Compound	Theory	Remark	B-Cl distance (broken bond, in the product) [Å]	B-Cl Mayer bond order (broken bond, in the product)	Nb-Cl distance (new bond in the product) [Å]	Nb-Cl Mayer bond order (new bond in the product)	B-N distance (new bond in the product) [Å]	B-N Mayer bond order (new bond in the product)
the gas-phase addition Nb((CH3)3CN)(N(CH3)2)3 + BCl3 → Nb(BCl2NC(CH3)3)(N(CH3)2)3Cl	ωB97X-D3(BJ)	a species has a lower, rearranged form	3.58	0.00	2.46	1.04	1.36	1.56